Computed values

1. ordered Sn$_{0.4375}$Si$_{0.0625}$Ge$_{0.5}$ (Cm), neutral Ge vacancy (site 5 of 8), 48-atom cell, μ$_i$ = μ$_i$(pure element): DFT-r2SCAN (remark: doubtful: a label or description may not fit the structure that was computed) formation enthalpy 0.50 eV
2. YRuIn3 (Pm-3m), Co substituting for Ru, 1 in 6: DFT-r2SCAN (remark: doubtful) substitution energy 0.95 eV
3. MnBaF$_6$ (R-3m): DFT-r2SCAN (remark: doubtful) direction-averaged hole mass m$_h$ (harmonic mean) 4.696 m₀
4. K$_2$S$_3$ (Cmc2$_1$): DFT-r2SCAN calculated VBM–CBM gap 1.63 eV
5. RhYSr$_3$O$_6$ (R-3c), substitutional Ca impurity at the Y site, on 1 of 4 sublattice sites: DFT-HSE06 calculated largest energy gap near the Fermi level 2.480 eV, calculated highest occupied to lowest unoccupied eigenvalue gap 0.481 eV, M$_{tot}$ per cell 1 μB, highest spin magnetic moment among all atomic sites 0.345 μB
6. La5Ga2 (Ibam), (010) surface, 15.0 Å film: DFT-HSE06 calculated VBM–CBM gap 0.00 eV
7. AuPd$_2$Hf (110) (P4/mmm), film 9.7 angstroms in thickness: HSE12s (remark: doubtful: it includes the strain energy of another functional's geometry) surface energy γ 1.37 J m-2
8. Ga$_2$Zn$_3$Se$_6$ (R3), neutral Ga vacancy (site 2 of 2), cell size N$_{atoms}$ = 44: TASK (remark: doubtful: the moment doesn't fit the electron count, so bands are partly filled on this k-mesh) M$_{tot}$ per cell 1.289 μB, highest spin magnetic moment among all atomic sites 0.221 μB
9. InCo (P6/mmm), substitutional Ga impurity at the In site (site 2 of 2), on 1 of 18 sublattice sites: DFT-PBEsol DOS within ~0.4 eV of E$_F$ 1.088 states/eV per atom, spin polarisation near the Fermi level -59.08 %, M$_{tot}$ per cell 15.28 μB, highest spin magnetic moment among all atomic sites 0.934 μB
10. GaZn$_2$Ag (R3m): r²SCAN+D4 DOS within ~0.4 eV of E$_F$ 0.265 states/eV per atom
11. CaPt2GaSi (P4/nmm), (100) surface, 6.2 Å film: rev-vdW-DF2 (remark: doubtful: it includes the strain energy of another functional's geometry) surface energy γ 1.21 J m-2
12. K2O6Si2Zn (C2221, no. 20): r²SCAN+rVV10 calculated largest energy gap near the Fermi level 4.684 eV, calculated highest occupied to lowest unoccupied eigenvalue gap 4.684 eV
13. Pt$_2$Nb (Immm), substitutional Ga impurity at the Pt site, on 1 of 18 sublattice sites: DFT-r2SCAN substitution energy 0.42 eV
14. Ga$_3$PtBa (I4mm), neutral Ga vacancy (4-fold site), 25-atom cell, μ$_i$ = μ$_i$(pure element): DFT-PBEsol formation enthalpy 1.51 eV
15. TiTe (P4/nmm), sheet, 1 layer: HSE06+D3(BJ) (remark: doubtful: it includes the strain energy of another functional's geometry) formation enthalpy -0.58 eV per atom
16. LaGe$_3$ (R-3m), substitutional Si impurity at the Ge site (12-fold site), 2.78% Si substitution: DFT (LDA) (remark: doubtful) DOS within ~0.4 eV of E$_F$ 0.476 states/eV per atom
17. TiNi3Zn2 (P4/mmm), (110) surface, 3.8 Å film: DFT-r2SCAN electron work function 4.21 eV
18. RuTa$_5$ (110) (P4/mmm), film 4.5 angstroms in thickness: DFT-PBEsol calculated VBM–CBM gap 0.00 eV
19. MgPt2 (I41/amd), neutral Pt vacancy (next to 6 Mg and 6 Pt), 24-atom cell: DFT-HSE06 DOS within ~0.4 eV of E$_F$ 0.327 states/eV per atom
20. Sn$_3$Pb$_3$Te$_5$Se (C2/m): MACE-MPA-0 (machine-learned potential) Hill shear modulus 20.13 GPa, E$_{VRH}$ 51.37 GPa, highest zone-center phonon frequency of the computed cell 140.8 cm^-1, PbSnTe$_2$–PbSnSe$_2$ mixing energy (P-3m1 endmembers as reference) 6.105 meV per atom, Poisson's ratio from the Hill-averaged bulk and shear moduli 0.276, polycrystalline longitudinal sound velocity 3.036 km s⁻¹
21. AlV$_7$ (Cmmm), neutral Al vacancy, cell size N$_{atoms}$ = 32: DFT (LDA) DOS within ~0.4 eV of E$_F$ 1.286 states/eV per atom
22. PbNb$_5$Ta$_3$ (Imm2): DFT-PBEsol calculated VBM–CBM gap 0.00 eV
23. NbScO$_4$ (I4$_1$/a): DFT-PBEsol formation enthalpy -3.17 eV per atom
24. SrHfIr2Al (I-4m2), Zr substituting for Hf, 1 in 5: DFT-r2SCAN substitution energy 0.09 eV
25. CoCuAl (P3m1): EAM (force field) (remark: doubtful: it relaxed to a cell whose proportions differ from the given one's by over 8%) elastic modulus C$_{44}$ 25.58 GPa, Poisson's ratio from the Hill-averaged bulk and shear moduli 0.338
26. Rh3Sn4 (R-3m), (10-11) surface, 7.0 Å film: vdW-DF-C09 (remark: doubtful: it includes the strain energy of another functional's geometry) surface energy γ 1.18 J m-2
27. ZnPt$_2$Si$_2$ (110) (C2/m), film 8.2 angstroms in thickness: DFT-HSE06 electron work function 4.87 eV
28. tetragonal ZrSrO$_3$ (I4/mcm): MACE-MPA-0 (machine-learned potential) formation enthalpy -3.39 eV per atom [observed: ZrSrO3 (Pnma): formation enthalpy = -1767.3 kJ/mol, or -3.6634 eV/atom (298 K)]
29. zeta′-SnAu$_5$, substitutional Mn impurity at the Au site (next to 9 Au and 3 Sn), on 1 of 20 sublattice sites: DFT-PBEsol substitution energy 0.29 eV
30. InSc$_3$O (R-3m), substitutional P impurity at the O site, on 1 of 7 sublattice sites: DFT-PBEsol DOS within ~0.4 eV of E$_F$ 0.663 states/eV per atom
31. V$_3$MgO$_4$F$_4$ (Pm), neutral O vacancy (site 1 of 4), cell size N$_{atoms}$ = 24: DFT-r2SCAN power reflection coefficient at 589 nm 6.738 %, 589 nm refractive index 1.614, extinction coefficient κ (λ = 589 nm) 0.300, 193 nm refractive index 1.976, extinction coefficient κ (λ = 193 nm) 0.671
32. NiBa$_2$B$_2$O$_6$ (010) (C2/m), film 7.9 angstroms in thickness: rMS-RPBEl electron affinity 3.17 eV